DFT (PBEsol) gives cubic NbRuCo$_4$ in F$\bar{4}$3m a net spin moment of 1.0 μ_B/atom. DFT (r2SCAN) predicts that orthorhombic Zr$_2$Co$_3$NiSi$_4$ in C222 has a net spin moment of 0.1 μ_B/atom. hybrid DFT (HSE06) predicts that monoclinic LuV$_2$O$_6$ in C2/m has a net spin moment of 0.1 μ_B/atom. hybrid DFT (HSE06) gives cubic YTiF$_6$ in Fm$\bar{3}$m a net spin moment of 0.1 μ_B/atom.